Computed values

According to r2SCAN+U, CaInPuCl6 (space group P-31c) has a calcium electric field gradient (V$_{zz}$) of 0.45 ×10²¹ V/m², an EFG asymmetry (Ca) of 0.27, a magnitude of the Ca quadrupole coupling constant of 0.447 MHz, a highest ν$_{NQR}$(Ca) of 0.095 MHz, an indium electric field gradient (V$_{zz}$) of -0.192 ×10²¹ V/m² and an EFG asymmetry (In) of 0.43. According to r2SCAN, Na$_{3}$MoO$_{3}$N (space group Pmn2$_{1}$, no. 31) has a molybdenum electric field gradient (V$_{zz}$) of 1.89 ×10²¹ V/m², an EFG asymmetry (Mo) of 0.00, a magnitude of the Mo quadrupole coupling constant of 1.01 MHz, a highest ν$_{NQR}$(Mo) of 0.302 MHz, a nitrogen electric field gradient (V$_{zz}$) of -2.19 ×10²¹ V/m² and an EFG asymmetry (N) of 0.18. At the r2SCAN level, YCuHfS$_{4}$ (space group Imma, no. 74) shows an yttrium electric field gradient (V$_{zz}$) of 2.37 ×10²¹ V/m², an EFG asymmetry (Y) of 0.26, a copper electric field gradient (V$_{zz}$) of 0.67 ×10²¹ V/m², an EFG asymmetry (Cu) of 0.65, a magnitude of the Cu quadrupole coupling constant of 3.59 MHz and a highest ν$_{NQR}$(Cu) of 1.92 MHz. At the r2SCAN level, SrMnN$_{3}$ (space group Cmcm, no. 63) shows a strontium electric field gradient (V$_{zz}$) of 3.10 ×10²¹ V/m², an EFG asymmetry (Sr) of 0.21, a magnitude of the Sr quadrupole coupling constant of 22.9 MHz, a highest ν$_{NQR}$(Sr) of 3.80 MHz, a manganese electric field gradient (V$_{zz}$) of -1.96 ×10²¹ V/m² and an EFG asymmetry (Mn) of 0.51.